First-principles data

wurtzite AlN [P63mc], Ca on Al's site next to Hf on Al's site, charge +1, spin 1/2, about C1 symmetry, nucleus: Al with 4 N at 1.85 to 1.90 Å, 1.9 Å from the atom with the most spin, the lower in isotropic coupling's size of 2 such by DFT-HSE06 (remark: the isotropic part lacks core polarization) -> isotropic hyperfine parameter a for ²⁷Al -27.2 MHz, ²⁷Al anisotropic hyperfine constant b (A∥ = a + 2b) 0.77 MHz
α-Al2O3 [R-3c], Ir on Al's site, charge -2, spin 1, about C3 symmetry, nucleus: Al with 6 O at 1.91 to 1.93 Å, 2.7 Å from the atom with the most spin by r2SCAN on HSE06 geometries (remark: this charge is never the stable one; the isotropic part lacks core polarization) -> isotropic hyperfine parameter a for ²⁷Al -3.33 MHz, ²⁷Al anisotropic hyperfine constant b (A∥ = a + 2b) 0.70 MHz